First-principles data

The (001) surface plane of Y2CuTe (Cmcm) (t_film = 8.7 Å) was studied in r2SCAN, where its DOS near EF (about ±0.2 eV) equals 0.735 states/eV per atom.

Within HSE12s, the (110) surface of Rb2KOCl (Cmcm) (7.9 Å film) is found to have an ionization potential (IP) of 2.5 eV.

The (110) surface plane of MgYCu2 (Fm-3m) (t_film = 4.6 Å) was studied in r2SCAN+D3(BJ)+SOC (remark: doubtful), where its DOS near EF (about ±0.2 eV) equals 0.980 states/eV per atom.

A (110) thin film of CaYPt2 (slab thickness of about 10 Å, indexed in the ordered cell, Ca atoms nearest the surface replaced with Cd) was studied in PBEsol, where its computed band gap equals 0.0 eV.

A neutral Si vacancy (site 6 of 7) in GeSi15 (R3) (32-atom cell, Si-rich) was studied in PET-OMAD-S (machine-learned potential), where its energy of formation equals 1.5 eV.

The (110) surface plane of CuMoO4 (Cmcm) (t_film = 4.8 Å) was studied in r2SCAN, where its average distance from each atom to its closest neighbor equals 1.793 Å, its height difference between the highest and lowest nuclei in the film equals 4.711 Å and its shortest interatomic distance d_min equals 1.690 Å.

A Ru_Co center in Fe2CoGa (P4/mmm) (site fraction 1/8) was studied in PBEsol, where its DOS near EF (about ±0.4 eV) equals 0.831 states/eV per atom, its spin polarization near EF equals -49.81 %, its total spin magnetic moment of the cell equals 48.48 μB and its largest local magnetic moment (spin contribution) equals 2.491 μB.

Within r2SCAN+rVV10, the (001) surface plane of LaCoO3 (Pnma) (t_film = 10.8 Å) is found to have a DOS near EF (about ±0.2 eV) of 0.175 states/eV per atom, a spin polarization near EF of -54.23 % and a largest local magnetic moment (spin contribution) of 2.245 μB.

A Sc_W center in wolframite-type MgWO4 (site fraction 1/4) was studied in vdW-DF-cx (remark: doubtful: it includes the strain energy of another functional's geometry), where its substitution energy equals 3.8 eV.

Within HSE06, the (11-20) surface plane of CsMnBiCl6 (P312) (t_film = 10.2 Å) is found to have an electron affinity of 3.2 eV.

Within LDA, a Ga_Zn center (site 2 of 4) in Cd3HgZn4Te8 (R3m) (site fraction 1/12) (remark: doubtful) is found to have a total spin magnetic moment of the cell of 0.300 μB and a largest local magnetic moment (spin contribution) of 0.075 μB.

Within r2SCAN+SOC, BaSr2Ca4 (P3m1) (remark: doubtful: it includes the strain energy of another functional's geometry) is found to have an enthalpy of formation of 0.0 eV atom⁻¹.

Within rVV10, a Br_S center (site 1 of 3) in HfSn3S4Se4 (P1) (site fraction 1/12) is found to have a substitution energy of -0.7 eV.

Within r2SCAN+D3(BJ), Nb3W9S16Cl2Te6 (Cm) (far configuration) is found to have a minimum Cl–Cl separation of 6.722 Å.

Within MACE-MPA-0 (machine-learned potential), Sc5Bi3S (P63/mcm) is found to have a compression modulus of 76 GPa.

Within HSE06, a (110) thin film of FePd2Zn (around 8 angstroms thick, outermost zinc swapped out for indium) is found to have a computed band gap of 0.0 eV.

Within MS0, stannite-type Cu2HgSnSe4 is found to have a computed energy of the lowest unoccupied state relative to the highest occupied state of 0.016 eV.

Within PET-MAD-S 1.6+D3(BJ) (machine-learned potential), a Kr_i⁰ center in RbAu3Si (R3) (relative to the pure elements, supercell of 35 atoms) is found to have an energy of formation of 2.3 eV.

A Na_Pb center (site 4 of 4) in Pb4Sn3Se2Te5 (Cm) (site fraction 1/12) was studied in LDA, where its substitution energy equals -0.8 eV.

Within PBEsol, W substituting for Nb in MgNb2Ir2 (P4/mbm) (1 in 12) is found to have a DOS near EF (about ±0.4 eV) of 0.617 states/eV per atom.

The (11-20) surface plane of Fe4PtNi3 (R3m) (t_film = 5.1 Å) was studied in PBEsol, where its WF equals 4.5 eV.

Within PBEsol, the (101) surface plane of CuAlSe2 (P42/m) (t_film = 4.2 Å) is found to have a surface energy γ of 0.4 J/m^2.

Ba3FeRuO8 (R3m) was studied in PBEsol, where its enthalpy of formation equals -2.0 eV atom⁻¹.

Within PBEsol, Ba4Cu3Zn (Pmm2) is found to have a V/N of 32 A^3/atom.